## Sc<sub>2</sub>ZrC<sub>4</sub> (space group P4/mmm)
DFT-PBEsol results
volume: 11.7 Å³ per atom

## copper aluminium ditelluride (space group I-42d)
HSE06+D3 results
volume: 26.3 Å³ per atom